Calculated properties

* MoNiCuAl in P4mm, no. 99, (100) plane strained biaxially by +2%: PET-OMat-S (machine-learned potential) energy relative to the unstrained structure 6.486 meV/atom, ⟨σ∥⟩ (tension positive) 4.056 GPa
* C16H8Br8GaS4Se8 in C2/c, no. 15, uniaxial strain ε = -0.5% along [001]: LDA near-Fermi-level density of states (DOS, window half-width ≈ 0.4 eV) 0.072 states/eV per atom
* Sn2PtS3Se3 in P3m1, no. 156, (0001) plane strained biaxially by -1.6%: MACE-MPA-0+D3(BJ) (machine-learned potential) energy relative to the unstrained structure 5.969 meV/atom, ⟨σ∥⟩ (tension positive) -2.701 GPa
* ordered Cd0.8Zn0.2Se0.2Te0.8 in I-4m2, no. 119: PET-OMAD-S (machine-learned potential) lowest ω_opt(Γ) (< 0 if imaginary) 30.09 cm-1
* Zr4Ta2SiC4 in C2/m, at 8 GPa: vdW-DF-cx near-Fermi-level density of states (DOS, window half-width ≈ 0.4 eV) 0.332 states/eV per atom
* MnPt5Zn4 in P4/mmm, no. 123: LDA near-Fermi-level density of states (DOS, window half-width ≈ 0.2 eV) 0.308 states/eV per atom, spin polarisation near the Fermi level -8.53 %, maximum site-projected spin moment 3.623 μB
* Ag5Pd5Sn2 in Pmmm, no. 47, Pmmm ordered phase, 33% dissimilar pairs: r2SCAN volume per atom 17 Å^3/atom
* ordered TaSnS3.5Se0.5 in P3m1, no. 156, under +1.5% shear between [11-20] and [1-100]: HSE06 near-Fermi-level density of states (DOS, window half-width ≈ 0.4 eV) 0.255 states/eV per atom